Simulation summary

Task: estimate the DFT (r2SCAN) result for La2YLuO6 (space group R3).
Answer: hole mass (harmonic mean over directions) 1.590 m_e, shear modulus (Hill average) 50.21 GPa, Young's modulus (Hill average) 133.6 GPa, energy of mixing from LaLuO3 and LaYO3 in the R-3 structure 0.278 meV/atom, Poisson's ratio (Hill average) 0.330 and longitudinal speed of sound in a polycrystal 5.429 km/s